NbPdSi (I4mm) | hybrid DFT (HSE06) (remark: doubtful: it includes the strain energy of another functional's geometry) | formation enthalpy: -0.52 eV per atom
Ti3C2As (No. 194) | DFT (LDA) (remark: doubtful: it includes the strain energy of another functional's geometry) | formation enthalpy: -0.97 eV per atom
SrPtP (P-6m2) | SevenNet-0 (machine-learned potential) | formation enthalpy: -1.13 eV per atom
In2SeI4 (No. 139) | DFT (r2SCAN) | formation enthalpy: -0.39 eV per atom
ZnPdLaGe2 (No. 119) | hybrid DFT (HSE06) (remark: doubtful: it includes the strain energy of another functional's geometry) | formation enthalpy: -0.84 eV per atom
BeCdGeSO3 (P1) | r2SCAN+D3(BJ) (remark: doubtful: it includes the strain energy of another functional's geometry) | formation enthalpy: -1.72 eV per atom
RuCuAl4 (R-3m) | MACE-MPA-0 (machine-learned potential) | formation enthalpy: -0.28 eV per atom
SrRbCO3F (No. 187) | DFT (LDA) | formation enthalpy: -2.69 eV per atom
Zn3MoN4 (I-42m) | DFT (r2SCAN) | formation enthalpy: -0.34 eV per atom
ZnV2O6 (zinc metavanadate) (No. 38) | DFT (LDA) (remark: doubtful: it includes the strain energy of another functional's geometry) | formation enthalpy: -2.33 eV per atom
Ag3Na3As2 (No. 166) | DFT-PBEsol | formation enthalpy: -0.25 eV per atom
SrLaBiS (R3m) | TM | formation enthalpy: -1.56 eV per atom
GaZn2CsSe4 (No. 23) | DFT (r2SCAN) | formation enthalpy: -0.81 eV per atom
IrCs2ClBr5 (No. 107) | AM05 (remark: doubtful: it includes the strain energy of another functional's geometry) | formation enthalpy: -1.05 eV per atom
GaIr2Zr (No. 123) | hybrid DFT (HSE06) | formation enthalpy: -0.89 eV per atom
SnGe9 (R3m) | LAK (remark: doubtful: it includes the strain energy of another functional's geometry) | formation enthalpy: 0.05 eV per atom